DFT results

Task: estimate the DD-r2SCAN result for Mn incorporated on the Sn sublattice in rutile stannic oxide (P4₂/mnm) (overall spin moment 3 μB when the defect charge is 0, 4 μB when it is -1).
Answer: acceptor ionization energy (0/1−) 2.68 eV and (0/1−) defect level below the bottom of the conduction band 1.31 eV

Q: What does HSE06 give for C on Te's site beside a vacancy of Te in the same plane in free-standing monolayer 2H-MoTe2 (remark: not checked against measurements)?
A: The formation energy when neutral (from graphite and solid Te) is 5.29 eV.

Task: estimate the ωB97M-V/C-PCM//B3LYP-D4 result for the oxidation of the Si-Si bond in the silicon cluster model Si(SiH₃)(OH)₂-SiH₃ by H₂O₂ in aqueous solution (stepwise oxidation mechanism, 4 additional explicit waters, etchant concentration 1 mol/L) (remark: this method missed its lab check).
Answer: ΔG of the reactant complex vs. separated reactants (25 °C) 16.8 kJ mol⁻¹, G(adduct intermediate) − G(separated reactants) at 25 °C 79.2 kJ mol⁻¹, G_rel of TS2 (Si–O formation + Si–Si scission + O–O scission + H transfer, 25 °C, zero at isolated reactants) 94.7 kJ mol⁻¹ and relative free energy of the product complex (PC) at 25 °C, with the sum of the isolated reactants set to zero -539.7 kJ mol⁻¹

Q: What does r2SCAN ΔSCF on r2SCAN+rVV10 geometries give for a surface O atom (bonded to 3 La, and to Hf of the adsorbate; 0.2 Å above the adsorbate-free surface's top heavy atom) beside intact adsorbed Hf(NMe2)4 on bare h-La₂O₃(0001) (adsorbate coverage of 0.83 per nm²) (remark: its lab check passed, but had no case like this; a little less sure, as it converged slowly)?
A: The E_B(O 1s) (adsorbate-free surface E_vac = 0, calibrated to one experimental line) is 533.81 eV.

Q: What does harmonic transition-state theory on r2SCAN+rVV10//rev-vdW-DF2 give for SiH₃Cl* scission to SiH₂Cl* + H* over Ni-terminated δ-phase Ni₂Si (100) (lattice axes b < a < c) carrying 2.9 preadsorbed PF₃ per nm² (slab cell with a surface area of 1.05 nm²) (remark: the same calculation in rev-vdW-DF2 missed its lab check on clean surfaces' barriers; the layer rearranges into a higher form than its reference, and a lower one may exist)?
A: The log10 of the reverse rate constant in s⁻¹ at 300 °C, per site at unit coverages is 8.9.

Q: What does r2SCAN with a full core hole give for an O atom (neighbours Ga at 1.80 Å (which has 4 O), Zn at 1.94 Å (4 O), Zn at 1.98 Å (4 O)) in In-Ga-Zn oxide (amorphous, 1:3:2 metal atomic ratio) (sample 8, generated by quenching, no defect introduced, smeared by 1 eV, energy axis anchored to the peak position measured for ZnO) (remark: such values missed their lab check; a learned potential made the glass)?
A: The rising-edge energy at 0.25 Mb in the O K-edge absorption spectrum is 532.14 eV, the centre of gravity of the oxygen K-edge X-ray absorption spectrum over 528–548 eV is 538.46 eV, the O K-edge XAS peak position (1st of 2 peaks) is 535.4 eV and the hν at the 2nd of 2 O K-edge absorption maxima is 543.4 eV.

Task: estimate the RPBE on r2SCAN geometries result for Scᵢ diffusion in tungsten mononitride (Pm3̄m) (remark: not checked against measurements; a structure wasn't relaxed in its final electronic state; a lower path may be missing).
Answer: barrier to long-range 3D migration 6.87 eV and transition-state solution energy of Sc, highest saddle, vs. elemental bulk Sc 4.74 eV

Task: estimate the r²SCAN result for W incorporated on the Hf sublattice next to C incorporated on the O sublattice in ordered Hf₀.₅Zr₀.₅O₂ (Pc) (polar orthorhombic phase, Hf and Zr in alternate (001) planes, charge -1, at a 3-fold site of O, C1 symmetry, local vibrational mode: the only one, mainly a stretch of W-C) (remark: its lab check passed, but had no case like this).
Answer: harmonic isotopic shift Δν relative to ¹²C on ¹³C labeling of the defect's C atom -37.5 cm-1